Simulation summary

## HfZrRu2 (Fm-3m), (110) surface
r²SCAN results
electron work function: 4.27 eV

## orthorhombic Ti<sub>3</sub>Sn, (1 1 0) surface
r²SCAN results
electron work function: 4.08 eV